| Formula | Symmetry | Theory | Remark | Enthalpy of formation [eV atom⁻¹] |
|---|---|---|---|---|
| BaAg2Al2 | P4/nmm | r2SCAN+SOC | doubtful: it includes the strain energy of another functional's geometry | -0.22 |